Calculations on $\mathrm{Fe_{In}}$ in bixbyite In$_2$O$_3$ (No. 206) (charge +1, spin 2, on the In site with 6 O at a mean 2.19 Å, about C2 symmetry, nucleus: In with 6 O at 2.16 to 2.32 Å, 3.81 Å from the atom with the most spin, mean of 2 alike) with DFT-HSE06 (remark: the isotropic part lacks core polarization) yield a Fermi contact hyperfine parameter a of ¹¹⁵In of 10.8 MHz and a ¹¹⁵In anisotropic HF coupling A$_{aniso}$ (A∥ = A$_{iso}$ + 2A_aniso) of 0.54 MHz.